| compound | symmetry | system | functional | remark | calculated band gap [eV] | measured |
|---|---|---|---|---|---|---|
| Ca2CrO3Br | P4/nmm | - | HISS | not the ground state | 4.87 | - |
| cubic Sr₂MgSO₆ | Fm-3m | - | GW (G0W0 from PBE) | - | 4.56 | - |
| triclinic NbI₅ (niobium pentaiodide) | P-1 | P = 6 GPa | HSE06+D3(BJ) | - | 0.77 | NbI5 (phase not stated) at ambient pressure: band gap = 1.0 eV |
| Pb5SnSe6 | P-3m1 | +3% uniaxial strain along [0001], other dimensions held | r²SCAN | - | 0.38 | - |
| Na2BePbP2 | P3m1 | -3% biaxial strain in the (0001) plane | HSE | - | 0.49 | - |
| tetragonal Ti₇Cr | I4/mmm | - | HSE12s | - | 0.00 | - |
| trigonal HfNbS₃Te | P3m1 | uniaxial strain ε = +1.5% along [1-100] | HSE | - | 0.00 | - |
| tetragonal Sr₃TiFe₂O₉ | P4/mmm | uniaxial strain ε = +1.6% along [110] | PBEsol+SOC | - | 0.00 | - |
| 1T-platinum disulfide | - | shear strain of +4.5% between the [11-20] and [0001] directions | HSE06+D3 | - | 1.25 | unstrained PtS2 (P-3m1): band gap = 0.95 eV |
| orthorhombic BaCaCdP₂ | Cmc2₁ | - | HSE | - | 1.56 | - |
| triclinic C₄N₅S₃ | P-1 | P = 6 GPa | HSE06+D3(BJ) | - | 0.00 | - |
| tetragonal ordered Ta₀.₄Nb₀.₆ | I4/mmm | using the Ta₂Mo₃ cell parameters | HSE | - | 0.00 | - |
| tetragonal SnPbSeTe | P4/nmm | -0.75% equibiaxial strain in (001) | LDA | - | 0.00 | - |
| monoclinic C₄H₆S₄ | P2₁/c | - | PBEsol+D3(BJ) | - | 0.90 | - |
| orthorhombic ordered Sr₀.₅Ca₀.₅PbTe₂ | Imma | Imma ordering, 62% unlike pairs | HSE | - | 1.69 | - |
| orthorhombic ordered Ga₀.₅Al₀.₅P₀.₆₂₅As₀.₃₇₅ | Pmm2 | P = 8 GPa | mBJ | - | 2.01 | - |
| trigonal TiW₂CrN₄ | P3m1 | -2.4% equibiaxial strain in (0001) | r²SCAN | - | 0.00 | - |
| monoclinic Mn₃Pd₅ | P2/m | - | GGA-PBEsol | - | 0.00 | - |
| tetragonal Mg₅RhAg | P4/mmm | - | r²SCAN | - | 0.00 | - |
| orthorhombic Ti₂ZnGa₃ | Cmmm | uniaxial strain ε = -1% along [100] | HSE | - | 0.00 | - |
| orthorhombic tantalum(V) nitride | - | - | HSE | - | 2.22 | - |
| monoclinic VPt₄Ni₃Si₄ | Pm | - | GGA-PBEsol | - | 0.00 | - |
| cubic PoSe₃ | Im-3m | +2.25% equibiaxial strain in (001) | PBEsol+SOC | - | 0.00 | - |
| PbBPO5 | P3121 | -1.2% biaxial strain in the (10-10) plane | B3PW91 | - | 6.40 | - |
| trigonal TaSn₃S₈ | P-3m1 | -0.5% equibiaxial strain in (0001) | rev-vdW-DF2 | - | 0.00 | - |
| cubic CaCrF₆ | Fm-3m | - | SCAN | - | 0.00 | - |
| tetragonal Co₂PtPd | P4/nmm | - | HISS | - | 0.00 | - |
| Cs2SiF6 | Fm-3m | - | GGA-PBEsol | - | 7.23 | - |
| Tl2Te | P-3m1 | +4.5% biaxial strain in the (0001) plane, other dimensions held | HSE | doubtful: two programs disagree under PBEsol | 0.70 | - |
| trigonal Zr₂Sn₃S₆Se₄ | P3m1 | - | HSE06+D3(BJ) | - | 1.28 | - |
| orthorhombic C₂H₆Br₅SeTa | Cmc2₁ | +1.6% equibiaxial strain in (100) | DD-r2SCANH | - | 4.10 | - |
| monoclinic V₂OH₂F₂ | C2/c | shear strain of +1.2% between the [010] and [001] directions | HSE | - | 2.78 | - |